YTiMoIr2 (I-4m2) was studied in GGA-PBEsol, where its ρ$_{0λ}$ within the basal plane equals 11.52 10⁻¹⁶ Ω m², its (ρλ)_c equals 21.79 10⁻¹⁶ Ω m², its Poisson's ratio (Hill) equals 0.360, its isotropic aggregate V$_{P}$ equals 4.854 km s⁻¹, its aggregate shear-wave velocity V$_{S}$ equals 2.273 km s⁻¹ and its θ$_{D}$ from elastic constants equals 286.2 K.